Simulation summary

Li7Nb2O9 (P-1) was studied in hybrid DFT (HSE06), where its calculated bandgap equals 2.93 eV.
Within hybrid DFT (HSE06), VS (P63/mmc) is found to have a calculated bandgap of 2.67 eV.
BNa3O3 (Cmcm, orthorhombic) was studied in hybrid DFT (HSE06), where its calculated bandgap equals 4.30 eV.
Ca2TiTcO6 (P21/c) was studied in DFT (r2SCAN), where its calculated bandgap equals 0.86 eV.
GeH2MgO4 (Pm, monoclinic) was studied in HSE06+D3, where its calculated bandgap equals 5.58 eV.
Within DFT (r2SCAN), Ba2MoN2 (Ibam, orthorhombic) is found to have a calculated bandgap of 0.00 eV.
Within DFT (r2SCAN), O3ScY (R3c, rhombohedral) is found to have a calculated bandgap of 5.15 eV. Measurements on O3ScY (phase not stated) find a band gap of 5.8 eV (film, co-sputtered on Ge).
ordered CsGe0.5Si0.5 (P23, cubic) was studied in hybrid DFT (HSE06), where its calculated bandgap equals 2.02 eV.